Calculated properties

The band of the O-H stretch of weakly hydrogen-bonded OH bonded to Si (the higher in wavenumber of 2 such; 2 modes per cell) at the reacting site before the step O-H* + SiMe3(OEt) → O-SiMe2(OEt)* + CH4 on α-cristobalite SiO2(101) with 4.9 single silanols per nm² (1.6 nm² cell) was studied in r²SCAN+rVV10, where its avg. bond length (stretching bonds) equals 0.964 Å, its bond-parallel Cartesian force constant k∥ between the two bonded atoms equals 48.9 eV/Å² and its H-bond contact distance between H and O equals 2.55 Å.

Within r²SCAN+rVV10, the band of the C-C stretch of CH3 bonded to C (the highest in wavenumber of 3 such; 2 modes per cell) at the reacting site after the step Cu(acac)2 → Cu(acac)* + acac* on bare (0001)-oriented Ru (computational cell 1.0 nm² in area) (remark: the product may have lower forms) is found to have an avg. bond length (stretching bonds) of 1.504 Å, a bond-parallel Cartesian force constant k∥ between the two bonded atoms of 17.9 eV/Å² and a contribution of the assigned motion to the band of 36 %.

The band of the N-H stretch of NH bonded to Hf and Si (one mode per cell) at the reacting site after the step N-H* + N-HfCl3* → (N)2HfCl2* + HCl (earlier: HfCl4 binds at N-H and loses Cl as HCl) on β-Si3N4(0001) functionalized with NH2 at 6.0/nm² and NH at 6.0/nm² (computational cell 1.5 nm² in area) was studied in DFT (PBEsol) (remark: another conformer than in r2SCAN+rVV10; the product may have lower forms), where its avg. bond length (stretching bonds) equals 1.030 Å.

Within DFT (PBEsol), the band of the Si-H stretch of SiH bonded to three Mo (one mode per cell) at the reacting site after the step SiH4 → SiH3* + H* on bare (110)-oriented Mo (computational cell 1.1 nm² in area) (remark: the product may have lower forms) is found to have an avg. bond length (stretching bonds) of 1.500 Å.

The band of the Si-H stretch of SiH bonded to three Si (2 modes per cell) beside the reacting site before the step SiH2Cl2(g) → SiH2Cl* + Cl* (at two bonded surface atoms (bare Si and bare Si)) on Si(110) slab with H atoms on the remaining surface sites (computational cell 1.3 nm² in area) was studied in rev-vdW-DF2, where its avg. bond length (stretching bonds) equals 1.507 Å.

The band of the C-C stretch of CH2 bonded to C and Si (mixed with the C-C stretch of CH3 bonded to C; rock of CH3 bonded to C; the lower in wavenumber of 2 such; one mode per cell) at the reacting site after the step O-H* + Si(nPr)Cl3 → O-Si(nPr)Cl2* + HCl on hydroxyl-terminated monoclinic HfO2(-111) with 2.3 terminal and 2.3 bridged OH per nm² (computational cell 1.3 nm² in area) was studied in DFT (PBEsol) (remark: the product may have lower forms), where its avg. bond length (stretching bonds) equals 1.525 Å.

Within DFT (PBEsol), the band of the C-C stretch of CH3 bonded to C (mixed with the rock of CH3 bonded to C; skeletal bend at C bonded to three C and N; the highest in wavenumber of 4 such; 2 modes per cell) at the reacting site before the step O-SiH2(NHtBu)* + H2O → O-SiH2(OH)* + tBuNH2 (earlier: SiH2(NHtBu)2 binds at O-H and loses NHtBu as tBuNH2) on a-InGaZnO4 with 6.9 surface OH sites per nm² (computational cell 1.2 nm² in area) (remark: one small patch, and a learned potential made the glass) is found to have an avg. bond length (stretching bonds) of 1.528 Å.